Simulation summary

LDA gives CoNi2Si6 (space group Immm) a density of states within about 0.4 eV of the Fermi level of 0.194 states/eV per atom.
GGA-PBEsol gives a neutral Cr vacancy defect in CrN (space group No. 139) (32-atom simulation cell) a density of states within about 0.4 eV of the Fermi level of 0.714 states/eV per atom, a spin polarisation near the Fermi level of 6.45 %, a net spin moment of the cell of 1.403 μB and a largest spin moment on one atom of 2.080 μB.
rev-vdW-DF2 predicts that neutral interstitial C in B$_{8}$Sc$_{3}$Y (space group No. 191) (24-atom simulation cell) has a density of states within about 0.4 eV of the Fermi level of 0.291 states/eV per atom.
r²SCAN predicts that Co$_{3}$Ni$_{2}$Pt$_{2}$ (space group No. 139) has a density of states within about 0.4 eV of the Fermi level of 0.987 states/eV per atom, a spin polarisation near the Fermi level of -68.12 % and a largest spin moment on one atom of 2.066 μB.